DFT results

Calculations on a surface Si atom (bonded to F and 2 Si, and to F of the adsorbate; 1.4 Å below the adsorbate-free surface's top heavy atom; one of 2 alike) beside reacted F2 (split into 2 × F (on Si)) on Si(100)-(2×1) with the dangling bond of every dimer atom saturated by one F (adsorbate coverage of 0.85 per nm²) with r2SCAN+rVV10 (remark: other products may be lower) yield a length of the Si–F bond of 1.60 Å, a silicon–silicon bond length of 2.35 Å and a length of the Si-F bond to the adsorbed species of 1.58 Å.

With r2SCAN+rVV10, we obtain for a surface Si atom (bonded to F and 3 N; 2.2 Å below the surface's top heavy atom) of amorphous Si3N4 with 4.3 F and 4.3 NH per nm² (remark: one small patch, and a learned potential made the glass; the surface is metastable, as it has a lower form) a length of the Si–F bond of 1.60 Å, a Si-N bond length (min) of 1.68 Å and a length of the longest silicon–nitrogen bond of 1.70 Å.

With RPBE at r2SCAN's lattice, we obtain for a Si_{Hf}-F_{i} pair in monoclinic HfO2 (C1 geometry, q = -1) a Si–F bond length at the defect of 1.543 Å.

With r2SCAN+rVV10, we obtain for a Si atom (bonded to 2 F, and to 2 Ni of the surface) of intact adsorbed SiF2 on bare NiAl(110) (coverage 1.08 per nm²) a length of the Si–F bond of 1.60 Å, a Si(adsorbate)-Ni(surface) bond distance of 2.24 Å and a height above the topmost non-hydrogen atom of the adsorbate-free surface of 1.7 Å.

With r2SCAN+rVV10, we obtain for a Si atom (in F2Si; bonded to 2 F, and to Si and Ge of the surface) of reacted SiF2 (inserted into a surface Ge-Si bond) on Si0.5Ge0.5(100)-(2×1), with one H on each dimer atom (coverage 0.82 per nm²) (remark: one random arrangement of the alloy; other products may be lower) a length of the Si–F bond of 1.60 Å, a bond length from adsorbate Si to surface Si of 2.34 Å, a Si(adsorbate)-Ge(surface) bond distance of 2.37 Å and a height above the topmost non-hydrogen atom of the adsorbate-free surface of 1.4 Å.

With r2SCAN+rVV10, we obtain for a Si atom (bonded to F and 3 C) of gaseous fluorotrimethylsilane (SiMe3F) (molecule in isolation) a length of the Si–F bond of 1.61 Å and a length of the Si–C bond of 1.86 Å.

With r2SCAN+rVV10, we obtain for a Si atom (in F3Si; bonded to 3 F, and to O of the surface) of reacted SiF4 (split into F3Si (on O) and F (on Mo)) on Mo(110), with half a layer of O in threefold hollows (2×1) (coverage 0.89 per nm²) (remark: other products may be lower) a length of the Si–F bond of 1.56 Å, a Si(adsorbate)-O(surface) bond distance of 1.63 Å and a height above the topmost non-hydrogen atom of the adsorbate-free surface of 1.9 Å.